Simulation summary

baddeleyite (ZrO<sub>2</sub>), substitutional N on the O site (N<sub>O</sub>), O site type: 3 × Zr at mean 2.09 Å, spin polarization 0 μB at q = +5 and 1 μB at q = +4; HISS (remark: it has rearranged away from the named sites; an unsure charge correction; such values missed their lab check); emission width at 0 K (electron capture at charge +5): 0.65 eV